First-principles data

Crystal	Symmetry	Case	Theory	Density of states within about 0.2 eV of the Fermi level [states/eV per atom]	Energy relative to the unstrained cell [meV/atom]	Uniaxial stress, positive in tension [GPa]
TaSnTiS6	P3m1	+0.5% uniaxial strain along [11-20]	r2SCAN+D3(BJ)	0.304	0.234	0.715